Simulation summary

gaseous LuH2⁺, singlet, cation of: lutetium dihydride / ωB97X-D3(BJ) / Hirshfeld charge on the Lu atom 1.34 e / Hirshfeld charge on each H atom -0.17 e
a-Si3N4 surface bearing 4.3 NH2 groups and 4.3 NH groups per nm², (benzene)(1,3-cyclohexadiene)ruthenium adsorbed on a full inhibitor layer of acetylacetone (enol) (bound by Hacac + NH2* → C5H7O2* + NH3; 3.4 per nm²), less one molecule per cell,, at a gas pressure of 10 Pa, in a 1.16 nm² simulation cell / transition-state theory on optB88-vdW//r2SCAN+rVV10 (remark: not checked against measurements; one patch of a glass that a learned potential made; the slab has a lower form; with estimated vibrations) / log10 of the equilibrium fractional coverage by the intact molecule, ignoring reactions (250 °C) -6.5
elementary step CH2CCHCCH2* + * → CH2CCHCCH* + H* on Mo(111) / rev-vdW-DF2 (remark: this method missed its lab check) / activation barrier from the adsorbed reactant 0.34 eV
bare anatase TiO2(101), ordered monolayer of the thiol C12H23F3S (R-SH → RS* + H*, R = 12,12,12-trifluorododecyl, H* on a surface anion), 2.58 molecules per nm², 1 per cell / optB88-vdW on rev-vdW-DF2 geometries (remark: not checked against measurements; protons moved, so the layer isn't quite the equation's product) / reaction energy per molecule (from the uncoated surface and the gas, negative if favourable) -2.33 eV
Zn adatom on a free-standing 1H-WSe2 monolayer with a V_Se2 column vacancy (top and bottom Se of the same column missing) / r2SCAN+rVV10 (remark: not checked against measurements; assumes that the spin changes freely) / barrier to pass through the sheet from where it lands 1.89 eV
NbAs [I41md], free-standing 1.77 nm thick (001) film, 12 atomic layers, unlike faces with the top one Nb-terminated, with 8.3 F atoms/nm² adsorbed in an ordered layer on the top face, 300 K, current along the more conductive in-plane <100> axis / PBEsol + non-self-consistent spin-orbit coupling on rescaled r2SCAN geometries (remark: not checked against measurements) / ballistic conductance per width (Fermi level shifted by -0.2 eV) 10.9 G₀/nm / ballistic conductance per width (Fermi level shifted by -0.1 eV) 9.80 G₀/nm / ballistic conductance per width (Fermi level shifted by +0.1 eV) 5.63 G₀/nm / ballistic conductance per width (Fermi level shifted by +0.2 eV) 4.37 G₀/nm
amorphous SiO2 on amorphous InGaZnO4, O atom (bonded to 1 Ga at 1.83 Å and 3 Zn at 2.02 to 2.27 Å; 6.9 Å into the amorphous InGaZnO4 from the interface) in a stack / HSE06 ΔSCF (remark: atoms' shifts narrowly missed their lab check; one small model of the interface) / core-level O 1s binding-energy shift (relative to the mean line inside the amorphous InGaZnO4) 0.15 eV
gaseous GeBr, name: bromogermylidyne radical / binary-encounter-Bethe (BEB) theory on Hartree-Fock orbitals with an ωB97M-V threshold (remark: not checked against measurements) / total electron-impact ionization cross section at 50 eV 8.31 Å² / total electron-impact ionization cross section at 70 eV 8.11 Å² / total electron-impact ionization cross section at 100 eV 7.36 Å² / total electron-impact ionization cross section at 200 eV 5.30 Å² / total electron-impact ionization cross section at 500 eV 2.88 Å² / total electron-impact ionization cross section at 1000 eV 1.69 Å²